Calculated properties

Within PBEsol, Ba2CuLiO4 (P4/mmm, No. 123) (in the unit cell of LiSr2CuO4) is found to have an elastic constant C33 of 240.7 GPa, an elastic constant C44 of 86.08 GPa, a Poisson's ratio (Hill average) of 0.320, a longitudinal speed of sound in a polycrystal of 6.194 km/s, a transverse speed of sound in a polycrystal of 3.185 km/s and an elastic Debye temperature of 452.1 K. Within r2SCAN, Pb3Se2Te2Zn (Pmm2, No. 25) is found to have a mean electron effective mass of 0.22 m_e.